We ran a mean-field microkinetic model on optB88-vdW//rev-vdW-DF2 (worse than guessing on published processes) on thermal ALD of Ir on Ir(111) from Ir(CH2CHCHCH2)Cp, then O2, then CH3OH (doses: 10 Pa for 2 s then 100 Pa for 10 s then 100 Pa for 10 s, with 5 s purges) (remark: this model missed its lab check; the model has no sink for the precursor's carbon, so any that stays limits growth; no growth of Ir; that may be false, as this functional puts deposition too far uphill) and found that its net growth per cycle of iridium at a deposition temperature of 300 °C is 0.14 atoms/nm².
When thermally driven atomic layer deposition of IrSi on the Si termination of IrSi(011) (unit cell with b < a < c) by alternating exposure to [Ir(acac)(CO)$_2$] and then SiH$_2$Cl$_2$ (doses: 10 Pa for 2 s then 100 Pa for 10 s, with 5 s purges, acac: acetylacetonate) is calculated with a mean-field microkinetic model on rev-vdW-DF2 (worse than guessing on published processes) (remark: this model missed its lab check; growth from the precursor alone may be false; the precursor already loosens a ligand as it lands; the model has no sink for the precursor's carbon, so any that stays limits growth; some by-products' volatility is assumed; saturation is unsure, as dense layers rebuild the surface; self-limited growth, with solid SiO2 favoured), the net growth per cycle of iridium at a deposition temperature of 400 °C is 5.9 atoms/nm² and the net growth per cycle of silicon at a deposition temperature of 400 °C is 5.4 atoms/nm².